Calculated properties

formula & space group & theory & remark & result \\
\hline
Y8ZnTe4Se3 & R-3m & r2SCAN+rVV10 & - & reflectance at 450 nm 23 %; reflectance at 550 nm 27 %; reflectance at 633 nm 35 %; reflectance at 650 nm 37 % \\
NaTlCaCl4 & Imma & r2SCAN+rVV10 & - & electron effective mass along c 1.2 m₀; a-axis electron effective mass 1.5 m₀; me* along b 3.9 m₀ \\
Gd3Al4CmO12 & Pm & DFT-r2SCAN & - & average volume per atom 10.4 Å^3/atom \\
C6H4N4O2Zn & P2_12_12_1 & r2SCAN+rVV10 shifted to the HSE06 gap & - & long-wavelength refractive index 1.79; high-frequency dielectric constant 3.20; real part of the complex refractive index at 589 nm 1.83; birefringence in the long-wavelength limit 0.391; optical anisotropy Δn (589 nm) 0.432; Abbe value 25 \\
V4O7F5 & P1 & r2SCAN+U & - & effective mass of electrons at an angle of 20° to [111] 2.0 m₀; effective mass of electrons at an angle of 24° to [1−1−1] 5.4 m₀ \\
CsSrPrBr6 & P-31c & r2SCAN+rVV10 & - & electron effective mass in the ab plane 10 m₀; electron effective mass along c 13 m₀ \\
MnTi(PO4)2 & P2_1/m & r2SCAN+U & - & valence-band hole effective mass at an angle of 10° to c 28 m₀ \\
Co3MnN4 & I-42m & DFT-r2SCAN & - & ρλ product along the least favorable axis 26.3 ×10⁻¹⁶ Ω m²; charge-current spin polarization Pj 11 % \\
Ca3Cr2(SeO3)6 & R-3c & DFT-HSE06 & - & calculated E_gap 4.50 eV \\
TlHoGeBr6 & P312 & r2SCAN+rVV10 & 4f levels left out & ΔE_hull 28 meV/atom; crystal density 4.93 g/cm³; ΔHf (incl. SOC) -1.314 eV per atom \\
PaTa6Cl18 & R-3 & r2SCAN+rVV10 & - & magnetisation μ0M 0.018 T \\
SrHoIO6 & P-31c & r2SCAN shifted to the HSE06 gap & - & long-wavelength refractive index 1.78; high-frequency dielectric constant 3.15; real part of the complex refractive index at 589 nm 1.80; birefringence in the long-wavelength limit 0.069; optical anisotropy Δn (589 nm) 0.073; Abbe value 46 \\